Simulation summary

Calculations on TiGeO4 (Pmn21) with DFT (PBE) yield a mass density of 4.990 g cm⁻³, an average nearest-neighbor distance of 1.921 Å, a lattice parameter a of 2.935 Å, a b-axis length of 9.150 Å, a c of 4.572 Å and a mean bond length between the Ti site and its 6 nearest neighbours of 1.971 Å.